Simulation summary

crystal & theory & remark & result \\
\hline
cubic BeS(100) on rhombohedral CdCN₂(01-12) & r²SCAN+rVV10 & - & work of separation (WoS) 0.95 J m⁻²; shortest nearest-neighbour distance across the interface 1.64 Å; dipole potential step across the interface 0.60 eV \\
Ag(111)/baddeleyite-structured HfO₂(−111) stack & r²SCAN+rVV10 & - & interface spacing 2.06 Å \\
La₅Si₃ on a Si(111) substrate, with Zr segregated at the interface & r²SCAN with HSE06 band edges & this method failed its lab check & φBn 0.31 eV; φBp 0.81 eV \\
Mo0.5W0.5Te2 on PtSeTe & r²SCAN+rVV10 with HSE06 band edges & - & conduction-band edge of Mo₀.₅W₀.₅Te₂ above that of PtSeTe 0.007 eV \\
Ru solute in Ti at 400 K & r2SCAN & - & Gibbs free energy of grain boundary segregation -0.755 eV; minimum segregation energy -0.860 eV; excess volume per solute atom -4.835 Å³ \\
tetragonal Sn(100) on rhombohedral CaPdF₆(01-12) & r²SCAN+rVV10 & this method failed a lab check: work of separation & work of separation (WoS) 2.53 J m⁻² \\
In(101)/corundum-structured Ga₂O₃(11−20) stack & r²SCAN+rVV10 & - & interface spacing 2.15 Å \\
P-4m2 InGaAs2(112) [zincblende (110)] on I-42d ZnSnP2(110), fit 3 & r²SCAN+rVV10 with HSE06 band edges & not checked against measurements & valence-band edge of InGaAs₂ above that of ZnSnP₂ 0.48 eV; conduction-band edge of InGaAs₂ above that of ZnSnP₂ -0.67 eV \\
Zn(0001)/Li₃PO₄(110) stack & r²SCAN+rVV10 with HSE06 band edges & - & φBn 4.56 eV \\
ZrSe₃/Cu₂WS₄ heterobilayer & r²SCAN+rVV10 with HSE06 band edges & this method failed a lab check: barrier for holes & valence-band edge of Cu₂WS₄ above that of ZrSe₃ -0.526 eV \\
Al₂O₃ with a largely disordered BeNi metal gate, interfacial oxygen 4.5 nm⁻² & r2SCAN & a learned potential made the glass; this method failed its lab check & effective work function 4.821 eV \\
monolayer MoS2 on TaC(100) & r²SCAN+rVV10 with HSE06 band edges & this method failed a lab check: a barrier's change between two contacts, against spectra & φBn 0.215 eV; φBp 1.862 eV \\